DFT results

ScMnGe (001) (space group P4/nmm, tetragonal) (13.4 Å thick) was studied in PBEsol+DMFT, where its max. long-lived d moment (PM state) equals 2.267 μB and its largest instantaneous d-electron local moment equals 2.807 μB. Within PBEsol+DMFT, a neutral Pt vacancy (site 2 of 5) in MnPt14Pd (space group P4/mmm) (32-atom cell) is found to have a max. long-lived d moment (PM state) of 4.016 μB and a largest instantaneous d-electron local moment of 4.106 μB. Within PBEsol+DMFT, a (010) thin film of MgPdF₄ (thickness ≈ 13 Å, indexed as {110} in the underlying tetragonal cell) is found to have a max. long-lived d moment (PM state) of 1.895 μB and a largest instantaneous d-electron local moment of 1.924 μB. MnFe₂Ga (010) (space group Immm, orthorhombic) (4.0 Å thick) was studied in PBEsol+DMFT, where its max. long-lived d moment (PM state) equals 3.662 μB and its largest instantaneous d-electron local moment equals 3.792 μB. Within PBEsol+DMFT, Mn₃CdGe₂ (space group P6/mmm, hexagonal) is found to have a max. long-lived d moment (PM state) of 2.865 μB and a largest instantaneous d-electron local moment of 3.153 μB. Within PBEsol+DMFT, Co6Fe3AlIn2 (space group Immm) is found to have a max. long-lived d moment (PM state) of 2.637 μB and a largest instantaneous d-electron local moment of 2.823 μB. Sc₂MnTiO₆ (space group R3, rhombohedral) was studied in PBEsol+DMFT, where its max. long-lived d moment (PM state) equals 4.788 μB and its largest instantaneous d-electron local moment equals 4.810 μB. Within PBEsol+DMFT, V₈Ga₂C₃N₃ (space group P-3m1, trigonal) is found to have a max. long-lived d moment (PM state) of 0.400 μB and a largest instantaneous d-electron local moment of 1.833 μB.